TPSS predicts that SrMg2N2 (space group P4mm) (uniaxial [100] strain of -1.5%, laterally clamped) has an electron effective mass of 0.24 electron masses.
PBE+D3 predicts that AlB3N4 (space group Imm2) (at 2 GPa) has an electron effective mass of 0.54 electron masses.
rev-vdW-DF2 gives Ga4Cl7 (space group R-3m) (at 2 GPa) an electron effective mass of 0.60 electron masses.
GGA-PBEsol predicts that ordered Ge0.5Si0.5O2 (space group P2) (uniaxial [001] strain of -1.5%, laterally clamped) has an electron effective mass of 0.50 electron masses.
GGA-PBEsol gives ordered In0.4Al0.6As (space group R3m) (biaxially strained by -3% in the (0001) plane) an electron effective mass of 0.06 electron masses.
GGA-PBEsol predicts that ordered ZnS0.2Se0.8 (space group R3m) has an electron effective mass of 0.11 electron masses.
GGA-PBEsol predicts that CdHgZn2Se4 (space group P3m1) (in the unit cell of CdHgZn2S4) has an electron effective mass of 0.06 electron masses.
r²SCAN predicts that In2O3 (space group R-3) has an electron effective mass of 0.21 electron masses. In the lab, In2O3 (Ia-3) shows an electron mass of 0.3 m_e (crystalline).